Simulation summary

| formula | case | method | remark | Bader charge on O in the ground state [e] | Bader charge on O in the core-hole state, including the charge of the hole [e] |
|---|---|---|---|---|---|
| hydroxylated monoclinic HfO<sub>2</sub> (001) facet with 7.6 μ-OH groups per nm² | surface O atom (bonded to 2 Hf, and to Ta of the adsorbate; 0.1 Å below the adsorbate-free surface's top heavy atom) beside the adsorbed product of the step O-H* + Ta(NMe2)5 → O-Ta(NMe2)4* + HNMe2, surface coverage 0.95 nm⁻² | r2SCAN on r2SCAN+rVV10 geometries | the product may have lower forms | -1.24 | -0.77 |